Computed values

crystal, symmetry, system, theory, remark, result
amorphous Ga-Zn-O with Ga:Zn = 5:1, -, "O atom (bonded to 2 Ga and 1 Zn; 3.39 Å from the defect) at an O vacancy holding one H (charge +1; as H on metal; the missing O was bonded to 3 Ga and 1 Zn; nearest metals Ga at 1.7 Å, Ga at 2.1 Å, Ga at 2.3 Å, Zn at 2.8 Å and Ga at 3.5 Å)", DFT-r2SCAN, such values missed their lab check; a learned potential made the glass, oxygen-17 quadrupolar coupling C_Q 5.66 MHz; asymmetry parameter of the nuclear quadrupole interaction 0.49
gallium aluminum phosphide Ga3AlP4, #215, "phosphorus-site fluorine, ordered phase of the alloy", DFT-r2SCAN, -, "Q_Bader(F), q = +2 -0.91 e; Q_Bader(F), q = 0 -0.93 e; Q_Bader(F), q = -2 -0.94 e"
SiH3 on Si-terminated tetragonal MoSi2(112) with 9.7 preadsorbed F atoms per nm², -, in-plane cell area 1.24 nm², rev-vdW-DF2, the surface itself rearranges; may include a further rebuilding of the surface, d_min(Si_ads-Si_surf) 2.51 Å; shortest Si–Mo bond length between adsorbate and surface 2.62 Å; shortest H–Si bond length between adsorbate and surface 1.79 Å; maximum Si–H bond distance in the adsorbate 1.62 Å
formation of [V(C4H4O6)(H2O)4]⁺ from [V(H2O)6]³⁺ and C4H4O6²⁻ in aqueous solution with release of 2 H2O, -, "ligand, in any protonation state: L-tartrate", LC-ωPBE-D3(BJ)/SMD//B3LYP-D4 with no outer waters, the same calculation in ωB97M-V/SMD missed its lab check; the method's mean absolute error on like measurements is 10.4 log units, log10 of the association constant at 25 °C 22.3
N replacing O near the interface of an amorphous HfO2 layer on amorphous In3GaZn2O8, -, "at a depth of 6.4 Å in amorphous In3GaZn2O8 from interface 1, with 1 Ga, 2 In and 1 Zn nearest neighbors", DFT-r2SCAN, one site in one model; a metastable level in HSE06; the glass itself may hold the carrier; includes a wider rearrangement of the stack; the same calculation in HSE06 missed its lab check, "ε(+3/+2) − E_VBM, a-In3GaZn2O8 0.34 eV; ε(+2/0) − E_VBM, a-In3GaZn2O8 0.89 eV; ε(+1/0) − E_VBM, a-In3GaZn2O8 0.35 eV"
amorphous HfO2 with 6.7 OH groups/nm², -, "surface Hf atom (bonded to 6 O, and to N of the adsorbate; 3.0 Å below the adsorbate-free surface's top heavy atom) beside the adsorbed product of the step O-Hf(NMe2)3* + H2O → O-Hf(NMe2)2(OH)* + HNMe2 (earlier: Hf(NMe2)4 binds at O-H and loses NMe2 as HNMe2), θ = 0.84 nm⁻²", HSE06 ΔSCF on r2SCAN+rVV10 geometries, "its lab check passed, but had no case like this; one small patch, and a learned potential made the glass; its calibration, in a metal, may not carry over; the product may have lower forms; less sure for a transition metal in a compound", "E_B(Hf 4f7/2) (adsorbate-free surface E_vac = 0, calibrated to one experimental line) 21.00 eV"
intermetallic AuAl2, #225, "Ar bound to the Al vacancy, Ar with 4 Au and 6 Al neighbors, including vacancy formation, chemical potentials from gaseous Ar and pure Al", PBEsol on rescaled r2SCAN geometries, not checked against measurements, heat of solution without zero-point correction 5.23 eV; solution energy E_sol with r²SCAN ZPE 5.25 eV
titanium nitride TiN, #225, nitrogen-site tin, DFT-r2SCAN, -, Sn Bader charge -0.78 e; local magnetic moment on Sn 0 μB; relaxation volume 20.9 Å^3; shortest tin-titanium distance 2.40 Å; shortest tin-nitrogen distance 3.03 Å